optB88-vdW on rev-vdW-DF2 geometries run on clean AlN(10-10), ordered monolayer of the carboxylic acid C5H10O2 (R-COOH → RCOO* + H*, R = butyl, H* on a surface anion) (remark: this kind of calculation missed its lab check) finished: packing density with the lowest energy per molecule among 2.59, 3.24 and 4.32 = 3.24 molecules/nm²
a mean-field microkinetic model on r2SCAN+rVV10//rev-vdW-DF2 (worse than guessing on published processes) run on thermal ALD of PtSi on Si-terminated PtSi(011) (axes b < a < c) from Pt(CH3)3Cp, then SiH3N(CH3)2, doses: 10 Pa for 2 s then 100 Pa for 10 s, with 5 s purges (remark: this model missed its lab check; the model has no sink for the precursor's carbon, so any that stays limits growth; saturation is unsure, as dense layers rebuild the surface; no growth of PtSi; that may be false, as this functional puts deposition too far uphill) finished: net per-cycle Pt growth at 100 °C = 0.00 atoms/nm², net per-cycle Si growth at 100 °C = 0.00 atoms/nm², net per-cycle Pt growth at 200 °C = 0.00 atoms/nm², net per-cycle Si growth at 200 °C = 0.00 atoms/nm²
DD-PBE0 on HSE06 geometries run on monoclinic HfO2 (P21/c), Ba on Hf's site next to S on O's site, charge +1, spin 1/2, on the O site with 3 Hf at a mean 2.08 Å, about C1 symmetry, nucleus: Ba with 7 O at 2.34 to 3.36 Å and 1 S at 2.84 Å, part of the defect, 2.84 Å from the atom with the most spin (remark: this charge is never the stable one; the isotropic part lacks core polarization) finished: isotropic ¹³⁷Ba hyperfine coupling a = 11.4 MHz, anisotropic ¹³⁷Ba hyperfine parameter b (A∥ = a + 2b) = 16.8 MHz
LAK on r2SCAN geometries run on amorphous InGaZnO4 quenched at 3 K/ps, Ga atom (bonded to 4 O; 2.98 Å from the defect) at an O vacancy with one H 2.1 Å away (charge -1; as H on metal; the missing O was bonded to 2 In, 1 Ga and 1 Zn; the metals nearest to the vacant site are In at 1.3 Å, In at 2.1 Å, Ga at 2.3 Å, Zn at 2.7 Å and Ga at 3.4 Å) (remark: such values missed their lab check; a learned potential made the glass; metals trap two of the electrons, and in HSE06 such forms are almost never as stable as charge +1) finished: ⁷¹Ga quadrupolar coupling constant C_Q = -22.1 MHz